DFT results

Compound	Case	Method	Remark	Mean Born effective charge of O along a [e]	Mean Born effective charge of O along b [e]	Mean Born effective charge of O along c [e]
NaTaO3 (perovskite)	(001) film at +1% biaxial strain, space group P21/m, pseudocubic axes a ≤ b	PBEsol on r2SCAN+rVV10 geometries	not checked against measurements	-3.15	-3.15	-3.14